According to r2SCAN+rVV10, the band of the bend of OH bonded to Hf and Ti (one mode per cell) at the reacting site after the step Hf-O-H* + TiCl4 → Hf-O-TiCl3* + HCl (earlier: HfCl4 binds at O-H and loses Cl as HCl, then H2O replaces the grafted group's Cl with OH, releasing HCl (three times)) on α-cristobalite SiO2(101) with 4.9 single silanols per nm² (1.6 nm² cell) (remark: such values missed their lab check in r2SCAN+rVV10; the product may have lower forms) has a harmonic wavenumber of 769 cm-1.